DFT results

hydroxylated rutile SnO$_{2}$(110) (4.7 terminal and 4.7 bridging OH per nm²), reaction O-[C3H9Si]* + Hf(NMe2)4 → O-Hf(NMe2)3* + [C3H9Si]NMe2 (Hf(NMe2)4 = tetrakis(dimethylamido)hafnium) at a full inhibitor layer of (dimethylamino)trimethylsilane (bound by SiMe3(NMe2) + H* → SiC3H9* + C2H7N; 2.3 per nm²), less one molecule per cell,, lateral cell area: 1.29 nm² by rev-vdW-DF2//r²SCAN+rVV10 (remark: not checked against measurements; other bonds change too; sensitive to the slab's thickness) -> energy change of reaction from isolated reactants to adsorbed products -0.95 eV, reaction energy including product desorption, relative to the separated reactants -1.11 eV
a-HfO$_{2}$ with a surface OH coverage of 6.7 per nm², reaction MoOCl4 → MoOCl3* + Cl*, lateral cell area: 1.19 nm² by r²SCAN+rVV10 (remark: not checked against measurements; one patch of a glass that a learned potential made; other bonds change too) -> reaction energy from the separated reactants to the adsorbed products, with the surface annealed -2.38 eV
amorphous MoO3 with 4.1 OH per nm² (a model of molybdenum's native oxide), reaction O-H* + Hf(NMe2)4 → O-Hf(NMe2)3* + HNMe2 (Hf(NMe2)4 = tetrakis(dimethylamido)hafnium) at a full inhibitor layer of pyridine (bound by pyridine → C5H4N* + H*; 2.0 per nm²), 1.46 nm² cell by r²SCAN+rVV10 (remark: not checked against measurements; a structure isn't fully relaxed; its electronic state is in doubt; one patch of a glass that a learned potential made) -> energy change of reaction from isolated reactants to adsorbed products -2.20 eV
disordered RuO$_{2}$ layer on Ru(0001), with 3.8 OH per nm² (a model of ruthenium's native oxide), reaction MoO2Br2 → MoO2Br* + Br*, lateral cell area: 1.57 nm² by rev-vdW-DF2//r²SCAN+rVV10 (remark: not checked against measurements; its electronic state is in doubt; one patch of a glass that a learned potential made) -> energy change of reaction from isolated reactants to adsorbed products -0.88 eV